Calculated properties

## glassy Al2SiO5, reaction Al-O + HBr → Al-Br + H-O of one molecule with one Al-O bond, molecule still intact beside one typical 1.81 Å bond, original first shell of the target Al: 4 O, of the leaving O: 3 Al at 110° and 115° to the bond
r2SCAN+rVV10 results
remark: a learned potential made the glass
Al(attacked)–O(leaving) distance: 1.82 Å
Al(attacked)–Br(molecule) distance: 4.38 Å
Br–H distance (Br from the molecule, H the transferred atom): 1.42 Å
interatomic distance between the departing O and the migrating H: 3.80 Å

## glassy Al3O3N, reaction Al-O + H2 → Al-H + H-O of one molecule with one Al-O bond, at one 1.78 Å bond picked for a low product, with the attacked Al bonded to 4 O and 1 N, and the leaving O to 3 Al at angles of 131° and 134° to the bond, with the molecule beside it, before it reacts
r2SCAN+rVV10 results
remark: a learned potential made the glass
Al(attacked)–O(leaving) distance: 1.78 Å
Al–H attack distance (target atom to the attacking atom of the molecule): 2.58 Å
distance between the attacking H of the molecule and the transferred H: 0.75 Å
interatomic distance between the departing O and the migrating H: 2.29 Å